First-principles data

Q: What does r²SCAN give for ScPtGa2 in Cmcm?
A: The Fermi-level DOS projected onto Sc 3d orbitals (per eV per Sc atom) is 0.64, the Fermi-level DOS projected onto Pt 5d orbitals (per eV per Pt atom) is 0.16, the Fermi-level DOS projected onto Ga 4s orbitals (per eV per Ga atom) is 0.021 and the Fermi-level DOS projected onto Ga 4p orbitals (per eV per Ga atom) is 0.22.